DFT results

According to r²SCAN, tetragonal PtIr₃ [I4/mmm, tetragonal] has a density of states N(E) averaged over approximately E_F ± 0.4 eV of 1.059 states/eV per atom. At the r²SCAN level, monoclinic Sn₂GeSi [Pm, monoclinic] shows a lattice parameter along the a axis of 7.436 Å, a lattice constant b of 4.291 Å and a c lattice constant of 10.52 Å. At the TASK level, a (010)-oriented orthorhombic BiAgSr surface [Pnma, orthorhombic] (9.9 Å film) shows an EA of 2.53 eV. According to r2SCAN+D3(BJ), the (010) surface of V3Cu [Cmmm] (9.7 Å film) has a surface energy σ of 3.05 J/m2.